At the PBEsol on HSE06 geometries level, a Ni atom occupying an Al lattice site in wurtzite AlN (P6<sub>3</sub>mc) (spin-3/2 defect with charge 0 in a roughly C_3v configuration) shows a total aluminum spin population of 0.13 electrons, a total nitrogen spin population of 1.16 electrons and a total nickel spin population of 1.71 electrons.